{"formula": "Y2Rh3PdIn2", "sg": "P3m1", "case": "neutral Pd-on-Y antisite (next to 6 In, 1 Pd and 7 Rh), 32-atom cell", "xc": "hybrid DFT (HSE06)", "D(E) averaged from about 0.4 eV below to about 0.4 eV above E_F [states/eV per atom]": 0.434}
{"formula": "orthorhombic Sr2Zn3O5", "sg": "Immm", "case": "(010)-oriented surface, thickness t = 6.3 Å", "xc": "r2SCAN+D3(BJ)", "γ_surf [J/m^2]": 1.06}
{"formula": "rhombohedral Hf2Ta2WC5", "sg": "R-3m", "case": "neutral V_W, 40 atoms per supercell", "xc": "DFT-PBEsol", "D(E) averaged from about 0.4 eV below to about 0.4 eV above E_F [states/eV per atom]": 0.265}
{"formula": "TaWSSe3", "sg": "P-6m2", "case": "neutral Se vacancy (site 3 of 3), 36-atom cell, from the pure elements", "xc": "OFR2", "remark": "doubtful: it includes the strain energy of another functional's geometry", "formation energy E_f [eV]": 3.38}
{"formula": "Ag2AlF5", "case": "(010) film, thickness t ≈ 14 Å (ordered-cell indices), Br substitution at the outermost F sites", "xc": "hybrid DFT (HSE06)", "calculated energy gap [eV]": 1.82}
{"formula": "trigonal Hf3Zr3NiSb2", "sg": "P31m", "case": "neutral Zr_Hf, 27 atoms per supercell", "xc": "DFT-PBEsol", "D(E) averaged from about 0.4 eV below to about 0.4 eV above E_F [states/eV per atom]": 0.730}
{"formula": "monoclinic Ti3RhCo4Ir4", "sg": "P2/m", "xc": "HSE12s", "remark": "doubtful: the cell isn't fully relaxed", "atomic volume [Å^3/atom]": 13.8}
{"formula": "tetragonal Ag4CuIn", "sg": "P4/mmm", "case": "(110)-oriented surface, thickness t = 4.2 Å", "xc": "hybrid DFT (HSE06)", "remark": "doubtful: it includes the strain energy of another functional's geometry", "γ_surf [J/m^2]": 0.82}
{"formula": "orthorhombic GdMnGe2O7", "sg": "Cmme", "xc": "HSEsol", "calculated maximum bandgap in the neighbourhood of the Fermi energy [eV]": 3.522, "calculated energy gap between occupied and unoccupied states [eV]": 3.522, "maximum site-projected spin moment [μ_B]": 6.944}
{"formula": "Hf3Zr2Ge3", "sg": "P63/mcm", "case": "Ta substituting for Zr, 1 in 8", "xc": "r2SCAN+SOC", "remark": "doubtful: it includes the strain energy of another functional's geometry", "substitutional energy [eV]": 0.56}
{"formula": "triclinic NaBH3", "sg": "P-1", "case": "neutral V_H (site 3 of 3), 60 atoms per supercell", "xc": "r2SCAN+D3(BJ)-ATM", "calculated maximum bandgap in the neighbourhood of the Fermi energy [eV]": 2.047, "calculated energy gap between occupied and unoccupied states [eV]": 2.047}
{"formula": "trigonal RbMgCrBr6", "sg": "P312", "case": "(11-20)-oriented surface, thickness t = 10.0 Å", "xc": "hybrid DFT (HSE06)", "electron affinity χ [eV]": 5.10}
{"formula": "rhombohedral TiNb3CN3", "sg": "R3m", "case": "(11-20)-oriented surface, thickness t = 7.7 Å", "xc": "DFT (r2SCAN)", "electron work function [eV]": 3.51}
{"formula": "HgZn7S8", "sg": "Cm", "case": "neutral Cu interstitial, 32-atom cell", "xc": "hybrid DFT (HSE06)", "calculated maximum bandgap in the neighbourhood of the Fermi energy [eV]": 1.598, "calculated energy gap between occupied and unoccupied states [eV]": 0.000}
{"formula": "tetragonal Y8Sn5Bi", "sg": "I-4", "case": "neutral Y_Sn (site 2 of 2), 28-atom supercell, elemental reference states", "xc": "PET-OMat-S (machine-learned potential)", "formation energy E_f [eV]": 3.62}
{"formula": "monoclinic SnGe5", "sg": "P21/m", "xc": "DFT-PBEsol", "D(E) averaged from about 0.4 eV below to about 0.4 eV above E_F [states/eV per atom]": 0.078}